First-principles data

According to ωB97M-V//ωB97X-D3(BJ), the gas-phase dissociation WCl5(PMe3)⁻ → WCl4(PMe3)⁻ + Cl (remark: not checked against measurements; far from the other functionals) has an energy change on dissociation at 0 K of 3.70 eV.